Calculated properties

compound; space group; method; fully quasi-harmonic average linear thermal expansivity at 300 K using the PBEsol functional [10⁻⁶/K]; degree of cancellation of the positive part of the thermal expansion by negative-γ phonon modes at 300 K with the PBEsol functional [%]; lab value
cubic Laves phase CaNi2; -; DFT-PBEsol; 14.6; 0.00; -
Co; Fm-3m; DFT-PBEsol; 11.0; 0.00; linear thermal expansion coefficient = 12.3 10⁻⁶/K (β (fcc), polycrystal, 293 K, β-phase retained at room temperature)
Tb4Bi3; I-43d; DFT-PBEsol; 13.8; 0.00; -
MoCoSi; Pnma; DFT-PBEsol; 7.4; 0.00; -
CaTaN2; R-3m; DFT-PBEsol; 9.1; 0.00; -
chalcopyrite CuAlS2; I-42d; DFT-PBEsol; 7.2; 7; -